With transition-state theory on r2SCAN+rVV10, we obtain for one H2O molecule in a-CaMgSi2O6 (at one supercell's bottleneck, with a closest H–O contact of 1.53 Å and its centre 1.93 Å from the nearest atom of the empty host) (remark: not checked against measurements; a learned potential made the glass; bonds of the glass change; for the intact gas, which may also react with the glass; a lower path may be missing; uncertain by an order of magnitude or more; a real film may be far more permeable) a log10 of the permeability in mol/(m s Pa) (that cell's, dilute gas, 200 °C) of -19.0, a log10 of the permeability in mol/(m s Pa) (that cell's, dilute gas, 400 °C) of -18.1 and a log10 of the permeability in mol/(m s Pa) (that cell's, dilute gas, 900 °C) of -17.1.
Calculations on one He atom in a-Y2Si2O7 (at one cell's bottleneck, in a ring of 3 Y and 3 O atoms, centred 1.88 Å from the nearest atom of the undisturbed glass, closest contact He to O 2.09 Å) with transition-state theory on r2SCAN+rVV10 (remark: not checked against measurements; a learned potential made the glass; bonds of the glass change; uncertain by an order of magnitude or more; a real film may be far more permeable) yield a log10 of the permeability in mol/(m s Pa) (that cell's, dilute gas, 25 °C) of -34.9, a log10 of the permeability in mol/(m s Pa) (that cell's, dilute gas, 200 °C) of -27.0, a log10 of the permeability in mol/(m s Pa) (that cell's, dilute gas, 400 °C) of -23.0 and a log10 of the permeability in mol/(m s Pa) (that cell's, dilute gas, 900 °C) of -19.0.
With transition-state theory on r2SCAN+rVV10, we obtain for one Ne atom in a-La2Si2O7 (at one cell's bottleneck, in a ring of 4 La and 4 O atoms, centred 1.61 Å from the nearest atom of the undisturbed glass, closest contact Ne to O 2.23 Å) (remark: not checked against measurements; a learned potential made the glass; bonds of the glass change; uncertain by an order of magnitude or more; a real film may be far more permeable) a log10 of the permeability in mol/(m s Pa) (that cell's, dilute gas, 25 °C) of -37.5, a log10 of the permeability in mol/(m s Pa) (that cell's, dilute gas, 200 °C) of -28.7, a log10 of the permeability in mol/(m s Pa) (that cell's, dilute gas, 400 °C) of -24.2 and a log10 of the permeability in mol/(m s Pa) (that cell's, dilute gas, 900 °C) of -19.7.
Calculations on one NH3 molecule in amorphous SiOₓ with x = 1.5 (modelled as Si44O66) with transition-state theory on rev-vdW-DF2 on r2SCAN+rVV10 geometries (remark: not checked against measurements; the glass is a bond-switching model; for the intact gas, which may also react with the glass; uncertain by an order of magnitude or more; a real film may be far more permeable; in some cells a lower path may be missing, or the gas only turns or shifts at the saddle, or one of the path's saddles is unconfirmed, so the barrier may be too low) yield a log10 of the permeability in mol/(m s Pa) (dilute gas, 200 °C, median over 5 cells) of -24.5, a log10 of the permeability in mol/(m s Pa) (dilute gas, 400 °C, median over 5 cells) of -22.0 and a log10 of the permeability in mol/(m s Pa) (dilute gas, 900 °C, median over 5 cells) of -19.1.
With transition-state theory on r2SCAN+rVV10, we obtain for one CO molecule in a-GeS2 (at one supercell's bottleneck, with a closest C–S contact of 2.79 Å and its centre 2.21 Å from the nearest atom of the empty host) (remark: not checked against measurements; a learned potential made the glass; uncertain by an order of magnitude or more; a real film may be far more permeable) a log10 of the permeability in mol/(m s Pa) (that cell's, dilute gas, 25 °C) of -24.7, a log10 of the permeability in mol/(m s Pa) (that cell's, dilute gas, 200 °C) of -21.1 and a log10 of the permeability in mol/(m s Pa) (that cell's, dilute gas, 400 °C) of -19.3.
Calculations on one triplet O2 molecule in a-MgSiO3 with transition-state theory on PBE0-D3(BJ) on r2SCAN+rVV10 geometries (remark: not checked against measurements; a learned potential made the glass; the search can miss sites where the gas takes an electron or reacts; uncertain by an order of magnitude or more; a real film may be far more permeable; in some cells a lower path may be missing, or counted from a lower form of the glass, or the gas is partly an ion, which semilocal DFT favours) yield a log10 of the permeability in mol/(m s Pa) (dilute gas, 25 °C, median over 5 cells) of -65.8, a log10 of the permeability in mol/(m s Pa) (dilute gas, 200 °C, median over 5 cells) of -47.2, a log10 of the permeability in mol/(m s Pa) (dilute gas, 400 °C, median over 5 cells) of -37.8 and a log10 of the permeability in mol/(m s Pa) (dilute gas, 900 °C, median over 5 cells) of -28.1.
Calculations on one Kr atom in organosilica glass (SiCOH) with equimolar CH3 and Si (model composition Si22C22O33H66) (at one supercell's bottleneck, with a closest Kr–H contact of 2.71 Å and its centre 1.63 Å from the nearest atom of the empty host) with transition-state theory on r2SCAN+rVV10 (remark: not checked against measurements; the glass is a bond-switching model; uncertain by an order of magnitude or more; a real film may be far more permeable) yield a log10 of the permeability in mol/(m s Pa) (that cell's, dilute gas, 25 °C) of -17.3, a log10 of the permeability in mol/(m s Pa) (that cell's, dilute gas, 200 °C) of -16.0 and a log10 of the permeability in mol/(m s Pa) (that cell's, dilute gas, 400 °C) of -15.3.
Calculations on one triplet O2 molecule in amorphous Sc2O3 with transition-state theory on rev-vdW-DF2 on r2SCAN+rVV10 geometries (remark: not checked against measurements; a learned potential made the glass; the search can miss sites where the gas takes an electron or reacts; for the intact gas, which may also react with the glass; may be too low, as a cell with no path isn't counted; uncertain by an order of magnitude or more; a real film may be far more permeable; in some cells what the saddle joins is unconfirmed, or the gas is partly an ion, which semilocal DFT favours, or some of the gas's spin passes to the glass, or a lower path may be missing, or the top is approximate, as no saddle converged, or one of the path's saddles is unconfirmed, so the barrier may be too low) yield a log10 of the permeability in mol/(m s Pa) (dilute gas, 25 °C, median over 4 cells) of -78.8, a log10 of the permeability in mol/(m s Pa) (dilute gas, 200 °C, median over 4 cells) of -55.6 and a log10 of the permeability in mol/(m s Pa) (dilute gas, 400 °C, median over 4 cells) of -43.8.
With transition-state theory on r2SCAN+rVV10, we obtain for one He atom in a-GeO2 (at one cell's bottleneck, in a ring of 6 Ge and 6 O atoms, centred 2.1 Å from the nearest atom of the undisturbed glass, closest contact He to O 2.43 Å) (remark: not checked against measurements; a learned potential made the glass; uncertain by an order of magnitude or more; a real film may be far more permeable) a log10 of the permeability in mol/(m s Pa) (that cell's, dilute gas, 25 °C) of -16.3, a log10 of the permeability in mol/(m s Pa) (that cell's, dilute gas, 200 °C) of -15.1 and a log10 of the permeability in mol/(m s Pa) (that cell's, dilute gas, 400 °C) of -14.4.
With transition-state theory on r2SCAN+rVV10, we obtain for one Ar atom in a-Ta3N5 (at one cell's bottleneck, in a ring of 5 Ta and 5 N atoms, centred 1.78 Å from the nearest atom of the undisturbed glass, closest contact Ar to N 2.44 Å) (remark: not checked against measurements; a learned potential made the glass; bonds of the glass change; a lower path may be missing; uncertain by an order of magnitude or more; a real film may be far more permeable) a log10 of the permeability in mol/(m s Pa) (that cell's, dilute gas, 25 °C) of -111.3, a log10 of the permeability in mol/(m s Pa) (that cell's, dilute gas, 200 °C) of -75.5 and a log10 of the permeability in mol/(m s Pa) (that cell's, dilute gas, 400 °C) of -57.3.
With transition-state theory on r2SCAN+rVV10, we obtain for one He atom in a-GeSe (at one supercell's bottleneck, with a closest He–Se contact of 2.78 Å and its centre 2.5 Å from the nearest atom of the empty host) (remark: not checked against measurements; a learned potential made the glass; uncertain by an order of magnitude or more; a real film may be far more permeable) a log10 of the permeability in mol/(m s Pa) (that cell's, dilute gas, 25 °C) of -18.5, a log10 of the permeability in mol/(m s Pa) (that cell's, dilute gas, 200 °C) of -16.5 and a log10 of the permeability in mol/(m s Pa) (that cell's, dilute gas, 400 °C) of -15.4.
With transition-state theory on r2SCAN+rVV10, we obtain for one HF molecule in Si30B8O72 model of borosilicate glass with four B for every 15 Si (remark: not checked against measurements; the glass is a bond-switching model; may hold only below about 10^3 Pa; uncertain by an order of magnitude or more; a real film may be far more permeable; in some cells one of the path's saddles is unconfirmed, so the barrier may be too low) a log10 of the permeability in mol/(m s Pa) (dilute gas, 25 °C, median over 5 cells) of -15.6.